Simulation summary

With PET-OMat-S (machine-learned potential), we obtain for AlCdY [Cmcm] a volume of 23 Å³/atom.
With HISS, we obtain for RuBaTeO<sub>6</sub> [P312] a theoretical band gap of 3.2 eV.
Calculations on Al<sub>3</sub>PdTa<sub>2</sub> [P6<sub>3</sub>/mmc] with EAM (force field) (remark: doubtful: it relaxed to a cell whose proportions differ from the given one's by over 8%) yield an elastic constant C44 of 20.70 GPa, a Poisson's ratio (Hill average) of 0.402, a longitudinal speed of sound in a polycrystal of 4.370 km/s, a transverse speed of sound in a polycrystal of 1.768 km/s and an elastic Debye temperature of 232.2 K.
With DFT-r2SCAN, we obtain for copper on the palladium site (Cu<sub>Pd</sub>) in Al<sub>3</sub>Pd<sub>3</sub>PtGe [R3] (1 in 12) a lattice constant a of 6.930 Å, a lattice constant c of 8.406 Å, a mean distance from the doped site to its 13 nearest neighbours of 2.778 Å and a change in volume per atom of -0.340 %.
With DFT-r2SCAN, we obtain for a slab model of the (100) surface of Co<sub>2</sub>CaSi<sub>2</sub> (about 10 Å thick, with Zn for the outermost Co) a work function of 4.2 eV.
Calculations on a neutral cadmium antisite on the zinc site (Cd<sub>Zn</sub>) (site 3 of 3) in Zn<sub>3</sub>CdMgO<sub>5</sub> [Cm] (30-atom cell) with DFT-r2SCAN yield a mean outward shift of the defect site's first shell of neighbours of 0.191 Å and a largest shift of a host atom of 0.207 Å.
With HISS, we obtain for Mo<sub>3</sub>Ti<sub>2</sub>Si<sub>4</sub> [P2<sub>1</sub>/c] a density of states within about 0.4 eV of the Fermi level of 0.446 states/eV per atom.
Calculations on the (110) surface of Si [Ia-3] (4.7 Å film, hydrogen-capped) with DFT-PBEsol yield an electron affinity of 3.0 eV.
With DFT (LDA), we obtain for a neutral Ti-on-Bi antisite in Ti7Bi [I4/mmm] (32-atom cell) a density of states within about 0.4 eV of the Fermi level of 1.448 states/eV per atom.
Calculations on Pb substituting for Y in delafossite YCuO2 [R-3m] (1 in 7) with DFT-PBEsol yield a net spin moment of the cell of 0.998 μB and a largest spin moment on one atom of 0.110 μB.
Calculations on Zn substituting for Ag in AgCuGa4 [P4/mmm] (1 in 4) with DFT-r2SCAN yield a density of states within about 0.4 eV of the Fermi level of 0.280 states/eV per atom.
Calculations on AuPd<sub>2</sub>Co<sub>3</sub>Y<sub>6</sub>C<sub>3</sub> [C2/m] with OFR2 (remark: doubtful: it includes the strain energy of another functional's geometry) yield a formation energy of -0.6 eV/atom.
With r2SCAN+SOC, we obtain for a (100) slab of InAg<sub>3</sub>Ca [I4mm] (6.2 Å film) (remark: doubtful: it includes the strain energy of another functional's geometry) a surface energy of 0.8 J/m2.
With TM, we obtain for a neutral vacancy on the gallium sublattice (V<sub>Ga</sub>) (site 1 of 5) in Ga<sub>12</sub>AgY<sub>3</sub> [P4/mmm] (32-atom cell) a density of states within about 0.4 eV of the Fermi level of 0.366 states/eV per atom.
With DFT-r2SCAN, we obtain for a neutral chromium antisite on the thallium site (Cr<sub>Tl</sub>) in CrTlF<sub>6</sub> [R-3] (32-atom cell) a net spin moment of the cell of 15 μB and a largest spin moment on one atom of 2.864 μB.
Calculations on lead on the gallium site (Pb<sub>Ga</sub>) in Al<sub>2</sub>GaYN<sub>4</sub> [Pm] (1 in 4) with DFT-HSE06 yield a theoretical widest gap near the Fermi level of 1.228 eV, a theoretical gap between filled and empty levels of 0.736 eV, a net spin moment of the cell of 1 μB and a largest spin moment on one atom of 0.204 μB.